Simulation summary

GW (G0W0@HSE06) run on Rb2PbSe2O8 [R-3m] finished: calculated smallest direct gap = 6.927 eV
DFT-PBEsol run on MgCdZn4Se6 [Cm], constrained to the MgCdZn4S6 lattice finished: calculated smallest direct gap = 1.855 eV